{"compound": "wurtzite zinc oxide", "space_group": "P63mc, hexagonal", "system": "defect pair of nitrogen at the oxygen position and silver at the zinc position, charge +3, spin 1/2, about Cs symmetry, nucleus: Zn with 3 O at 1.89 to 1.90 Å, 2.55 Å from the atom with the most spin", "method": "PBEsol on HSE06 geometries", "eQV_zz/h (⁶⁷Zn) [MHz]": 61.7, "local spin population from Voronoi analysis [electrons]": 0.002}